Calculated properties

When ZrVSe2Te2 (P3m1, no. 156) is calculated with rSCAN, the DOS within ~0.2 eV of EF is 0.468 states/eV per atom, the spin polarization around the Fermi energy is 62.08 % and the maximum spin magnetic moment on a single atom is 1.586 Bohr magnetons.
We ran rigid-ion Morse (force field) on Ba2SrZr3O9 (P3m1, no. 156) (remark: doubtful) and found that its average volume per atom is 15 A^3/atom.